* amorphous Al2O3 with 7.2 F per nm², surface Al atom (bonded to 4 O and F, and to Cl of the adsorbate; 1.7 Å below the adsorbate-free surface's top heavy atom) beside intact adsorbed ZrCl4, coverage 0.90 per nm²: r2SCAN+rVV10 (remark: one small patch, and a learned potential made the glass; the surface is metastable, as it has a lower form; a bond of the surface opens) shortest Al–O bond length 1.81 Å, largest bond length d(Al–O) 2.19 Å, aluminum–fluorine bond length 1.82 Å, substrate–adsorbate bond distance d(Al–Cl) 2.29 Å